First-principles data

BaPbSn₂O₆ in P4/mmm (-0.8% uniaxial strain along [110]) was studied in r2SCAN+rVV10, where its calculated band gap equals 2.1 eV.

Within PBEsol, HfTi2O6 in I4/mmm (on the lattice of HfSn2O6) is found to have a calculated band gap of 1.1 eV.

Within HSE06, Ga₂InB₃N₆ in R3 (at 3 GPa) is found to have a calculated band gap of 2.9 eV.

Within PBE+D3(BJ), cinnabar CdTe (on the lattice of HgTe) is found to have a calculated band gap of 0.3 eV. Measurements on unstrained CdTe (phase not stated) find a band gap of 1.44 eV (298 K, one of two phases listed, phase not identified).

Co₃Cu₃Sb₂ in P4̄m2 was studied in PBE, where its calculated band gap equals 0.0 eV.

MgNi₂O₃ in P3̄m1 (-3% biaxial strain in the (0001) plane) was studied in PBEsol0, where its calculated band gap equals 4.7 eV.

Within PBE0@PBE, WMoO₆ in Pm (+2.4% uniaxial strain along [010]) is found to have a calculated band gap of 3.5 eV.

Within PBEsol0, Li2ZrWO6 in R3 is found to have a calculated band gap of 5.1 eV.